Computed values

r²SCAN predicts that V₄SnC₂As in #187 has an elastic constant (C11) of 297 GPa, an elastic constant (C12) of 102 GPa, an elastic constant (C13) of 106 GPa, an elastic constant (C33) of 304 GPa and an elastic constant (C44) of 91.5 GPa.
r²SCAN predicts that LaRh₂In₄ in #62 has a resistivity times mean free path along worst axis of 32.9 ×10⁻¹⁶ Ω m².
r²SCAN gives Ti3TaGe2C2 in P3m1 a plasma frequency of 4.82 eV, a rms Fermi velocity of 5.58 ×10⁵ m/s, a resistivity times mean free path of 12.6 ×10⁻¹⁶ Ω m², a lowest plasma frequency of 3.59 eV, a highest plasma frequency of 5.33 eV and a resistivity times mean free path along best axis of 10.6 ×10⁻¹⁶ Ω m².
r2SCAN+rVV10 gives C₁₅H₁₀ClN₃O₅ in #2 a mean Bader basin volume (C) of 9.4 Å³, a mean Bader basin volume (H) of 5.6 Å³, a mean Bader basin volume (O) of 15.6 Å³, a mean Bader basin volume (N) of 11.6 Å³ and a mean Bader basin volume (Cl) of 28.5 Å³.
r²SCAN predicts that BaCuSi₂P₃ in #11 has an electron density of states mass of 0.56 m_e, an effective density of conduction states at 300 K of 1e+19 per cm³, a distance to the next conduction band of 0.52 eV, a hole mass of 0.60 m_e, a hole density of states mass of 0.79 m_e and an effective density of valence states at 300 K of 1.8e+19 per cm³.
r²SCAN predicts that UOs₂Si₂ in #139 has a theoretical band gap with spin-orbit coupling of 0.00 eV.
r²SCAN predicts that V₃P in #86 has a field gradient Vzz (P) of 2.67 ×10²¹ V/m² and a field gradient's asymmetry (P) of 0.46.
r²SCAN gives BaRu(AsO₄)₂ in #147 an electron mass (in the ab plane) of 4.7 m_e and an electron mass (along c) of 31 m_e.